DFT results

Task: estimate the r2SCAN+rVV10 result for YNiTe4 [P4/nmm].
Answer: width of the hyperbolic range of photon energy 1.31 eV, chroma C* 12, lightness L* 72, redness a* 3, yellowness b* 12 and least plasma energy over polarisations 0.21 eV

Task: estimate the r2SCAN+rVV10 result for Ba2 N1 [R-3m, no. 166].
Answer: width of the hyperbolic range of photon energy 0.30 eV, chroma C* 5, lightness L* 61, redness a* -4, yellowness b* -3 and least plasma energy over polarisations 0.71 eV

Task: estimate the r2SCAN result for Li1 Mg1 [Fd-3m, no. 227].
Answer: width of the hyperbolic range of photon energy 0.00 eV, chroma C* 3, lightness L* 91, redness a* -3, yellowness b* -2 and least plasma energy over polarisations 5.76 eV

Q: What does r2SCAN give for Ag1 Sn1 Y1 [P63mc, no. 186]?
A: The width of the hyperbolic range of photon energy is 0.00 eV, the chroma C* is 8, the lightness L* is 79, the redness a* is 0.00, the yellowness b* is 8 and the least plasma energy over polarisations is 1.25 eV.